Calculated properties

compound	symmetry	theory	result
ordered Ga<sub>0.5</sub>Al<sub>0.5</sub>As	Pmc2<sub>1</sub>	HSE06	unit-cell parameter a 4.007 Å; b lattice parameter 6.935 Å; length of lattice vector c 6.586 Å; mass density 4.474 g/cm³; mean nearest-neighbour distance 2.454 Å
NbVNi<sub>8</sub>	Pmmm	PBEsol	electronic density of states near the Fermi level (within about 0.2 eV) 1.472 states/eV per atom
AgBi<sub>2</sub>	P-3m1	PBEsol	bulk modulus B 62 GPa
SRO	P6<sub>3</sub>mc	HSE06	electronic density of states near the Fermi level (within about 0.2 eV) 0.448 states/eV per atom